First-principles data

Q: What does linear response in PBEsol give for BaPd2P4 (I4/mmm, no. 139)?
A: The total EPC strength is 0.34.

Task: estimate the linear response in PBEsol result for Ra2AuPb (Fm-3m, no. 225).
Answer: total EPC strength 0.53